Computed values

A neutral Na-on-Ti antisite defect in NaSr$_{2}$LaTi$_{4}$O$_{12}$ (P$\bar{4}$2m, No. 111) (40-atom supercell) was studied in PBEsol+U, where its calculated widest gap in the density of states around E$_{F}$ equals 2.334 eV and its calculated ε(lowest unoccupied) − ε(highest occupied) equals 0.000 eV.